DFT results

[PET-OMAD-S (machine-learned potential)] PtAu2(11-20) in P-3m1, no. 164, 5.7 Å film: specific surface energy = 1.56 J/m2
[GGA-PBEsol] RaI2Br2 in P1, no. 1: CBM effective mass = 0.51 m_e
[SevenNet-0 (machine-learned potential)] Sc6Ir3RhSn2 in I4mm, no. 107: bulk elastic modulus = 115 GPa
[WC] gamma′-TaCo3, Sb_Ta, 25% Sb: average DOS within approximately ±0.4 eV of the Fermi level = 1.172 states/eV per atom
[r2SCAN+D3(BJ)] HfZr3S8 in P2/m, no. 10, 2D form, 2 layers: energy of cleavage = 0.37 J/m2
[SevenNet-0 (machine-learned potential)] lanthanum orthoantimonate (LaSbO4) in I4_1/a, no. 88: GH = 31.27 GPa, polycrystalline Young's modulus (Hill) = 85.85 GPa, elastic stiffness c11 = 181.5 GPa, elastic stiffness c12 = 108.7 GPa, elastic stiffness c13 = 75.60 GPa, elastic stiffness c33 = 146.5 GPa
[PET-OMat-S (machine-learned potential)] Mn2Fe3Co2Ni3 in Pm, neutral Co vacancy (next to 2 Co, 4 Fe, 4 Mn and 2 Ni), 30-atom cell, from the pure elements: E_f = 1.71 eV
[r²SCAN] Al5P2Sb3 in Imm2, no. 44, Va_Sb^0 (site 2 of 2), 30-atom cell: cell spin magnetic moment = 1 Bohr magnetons, maximum site-projected spin moment = 0.126 Bohr magnetons
[TM] Hf7TiC2N2 in Pmm2: average DOS within approximately ±0.4 eV of the Fermi level = 0.487 states/eV per atom
[GGA-PBEsol] 9R-barium ruthenate, Sn_Ru (site 2 of 2), 1 in 6: substitutional energy = -0.85 eV
[MACE-MPA-0 (machine-learned potential)] TiPd4Ni3Ge4(001) in P-42m, no. 111, 6.4 Å film: specific surface energy = 0.87 J/m2
[r2SCAN+D3(BJ)-ATM] Ti2InS in R3m, no. 160, Va_In^0, 28-atom cell, from the pure elements: E_f = 2.57 eV
[PBEsol+D3] MgBi2Te4, 2D form: ionisation energy = 5.25 eV
[GGA-PBEsol] Pd3InAs in P1, no. 1, Va_In^0 (site 1 of 2), 30-atom cell: average outward movement of the atoms coordinating the defect site = -0.118 angstrom, maximum host-atom displacement = 0.390 angstrom
[r2SCAN+SOC] YPt2In in P21/m, (010) surface, 4.4 Å film (remark: doubtful: it includes the strain energy of another functional's geometry): specific surface energy = 1.16 J/m2
[LDA] Fe5Pt3Ni2 in P4/mmm, no. 123: average DOS within approximately ±0.4 eV of the Fermi level = 0.874 states/eV per atom, near-EF spin polarization = -41.75 %, maximum site-projected spin moment = 2.749 Bohr magnetons